Computed values

Si dangling bond back-bonded to three N atoms near the interface of Si$_{3}$N$_{4}$ on the polar faces of GaN, 1.0 Å into the amorphous Si3N4 from interface 2, the N face, (000-1), of GaN against Si3N4, total charge 0, reaction: Si• + H2O → Si-OH + H
functional: r2SCAN+rVV10
remark: one path at one site in one model; the released atom ends up bonded, not free; not checked against measurements
energy change from the isolated neutral dangling bond and gaseous H$_{2}$O to the initial state: 0.26 eV
energy of the transition state with respect to the neutral dangling bond plus free H$_{2}$O: 0.42 eV

short-circuited WN(0001)/ZrO$_{2}$(001)/WN(0001) capacitor with a polar Pca2_1 film and W-terminated electrodes, 8 cation planes thick, NiAs-type WN strained to fit the film, abrupt single-domain model, polarization counted from cubic fluorite, at the interface that the polarization points away from
functional: r2SCAN+rVV10
remark: not checked against measurements; the electrode is strained by up to 6.8%; the film reconstructed here
2D density of O(film)···W(electrode) close contacts: 15.0 per nm²
shortest O(film)–W(electrode) distance: 2.10 angstrom
average O(film)–W(electrode) contact distance: 2.14 angstrom
2D density of Zr(film)···W(electrode) close contacts: 30.0 per nm²
shortest Zr(film)–W(electrode) distance: 3.16 angstrom
average Zr(film)–W(electrode) contact distance: 3.51 angstrom